1. Cd7S2Se5 (Immm, no. 71), Immm ordering, 29% unlike pairs: DFT (PBE) energy relative to the Immm order with 48% unlike pairs -0.217 meV/atom